First-principles data

With r2SCAN+rVV10, we obtain for SrSn2P2 [P-3m1, No. 164] a zz component of the P electric-field-gradient tensor in its principal axis system of -2.44 ×10²¹ V/m² and an asymmetry parameter η of the P EFG tensor of 0.00. Calculations on TlErS2 [R-3m, No. 166] with r2SCAN+rVV10 yield a bulk modulus K of 55 GPa. With r2SCAN, we obtain for SrZn3In9 [C2/m, No. 12] a heat of formation of -0.1 eV atom⁻¹. With r2SCAN+rVV10, we obtain for MgPuCl6 [C2/m, No. 12] a magnetization of 0.22 T. With r2SCAN+rVV10, we obtain for K3BrF2 [Immm, No. 71] a zz component of the Br electric-field-gradient tensor in its principal axis system of 1.45 ×10²¹ V/m², an asymmetry parameter η of the Br EFG tensor of 0.33, a magnitude of the Br quadrupole coupling constant of 10.8 MHz, a highest Br NQR frequency of 5.49 MHz, a zz component of the F electric-field-gradient tensor in its principal axis system of 0.183 ×10²¹ V/m² and an asymmetry parameter η of the F EFG tensor of 0.57. Calculations on HfAuGa [P-6m2] with r2SCAN yield an unscreened Drude plasma energy of 2.43 eV, a minimum Drude plasma frequency over polarization directions of 2.08 eV, a lowest plasmon energy ħω_pl of 13.96 eV, a solar energy absorption of an opaque layer of 49 %, a fraction of daylight transmitted by a 10-nm-thick film of 18 % and a spectral width of the indefinite-permittivity range of 0.00 eV. Calculations on Ag2MgNpS4 [P2/m, No. 10] with r2SCAN yield a hole mass along an axis tilted 6° from [101] of 0.48 mₑ, a m*_h,b of 1.4 mₑ and a hole mass along an axis tilted 7° from [10−1] of 3.1 mₑ. Calculations on Ca4CuAu [C2/c] with r2SCAN yield a mean atoms-in-molecules (AIM) basin volume for Ca of 19.1 Å3, a mean atoms-in-molecules (AIM) basin volume for Cu of 44.9 Å3 and a mean atoms-in-molecules (AIM) basin volume for Au of 56.4 Å3. With r2SCAN, we obtain for VMnRuGa [F-43m, No. 216] a reflection dip wavelength λ_dip of 390 nm and a reflectivity at the dip wavelength of 52 %. Calculations on ZrCu2Zn [Fm-3m, No. 225] with r2SCAN yield a 4d-projected local density of states at the Fermi level per eV per zirconium atom of 0.71, a 3d-projected local density of states at the Fermi level per eV per copper atom of 0.092 and a 3d-projected local density of states at the Fermi level per eV per zinc atom of 0.009. With r2SCAN shifted to the HSE06 gap, we obtain for La2O2(SeO3) [Pc, No. 7] a RI (589 nm, ⊥ bc plane) of 1.91, a b-axis refractive index at 589 nm of 1.95 and a c-axis refractive index at 589 nm of 1.96. Calculations on Li2BaBr4 [I-42d, No. 122] with r2SCAN+rVV10 shifted to the HSE06 gap yield a n_∞ of 1.76, an optical dielectric constant of 3.09, a refractive index at 589 nm of 1.79, a long-wavelength refractive-index anisotropy of 0.004, a birefringence value (Δn) at λ = 589 nm of 0.005 and a reciprocal dispersive power of 36. Calculations on AgMgSnSe4 [Imma, No. 74] with r2SCAN+rVV10 yield a shortest Ag–Se bond length of 2.54 Å, a shortest Sn–Se bond length of 2.65 Å and a shortest Mg–Se bond length of 2.69 Å. With r2SCAN, we obtain for Nb2Pd5Pt5 [C2/m, No. 12] an interband part of Im ε(ω) at a photon energy of 3 eV of 25 and an interband part of Im ε(ω) at a photon energy of 5 eV of 6.5. Calculations on Ti2Ta4V [P-1, No. 2] with r2SCAN yield a net magnetization of 0.0 μ_B/atom. With r2SCAN+SOC, we obtain for LaCoRhP2 [I-4m2] a magnetocrystalline anisotropy constant of 0.12 MJ/m³ and an E_MCA of 0.064 meV per magnetic atom.